| formula | method | remark | result |
|---|---|---|---|
| loss of one Cl atom from adsorbed AlCl2 to the Mo(111) surface, leaving AlCl* and Cl* | harmonic transition-state theory on RPBE//rev-vdW-DF2 | - | log10 of the forward rate constant in s⁻¹ at 200 °C 11.4; log10 of the forward rate constant in s⁻¹ at 300 °C 11.6; log10 of the forward rate constant in s⁻¹ at 400 °C 11.8; log10 of the reverse rate coefficient in s⁻¹ per surface site at 300 °C, for unit coverages of the reacting species 9.4 |
| reaction RuCp2* → Ru(cyclo[CCHCHCHCH])(Cp)* + H* on Ru(10-11) | harmonic transition-state theory on RPBE//rev-vdW-DF2 | the reactant is unbound in this method, so this means little | log10 of the forward rate constant in s⁻¹ at 200 °C 8.9; log10 of the forward rate constant in s⁻¹ at 300 °C 9.6; log10 of the forward rate constant in s⁻¹ at 400 °C 10.1 |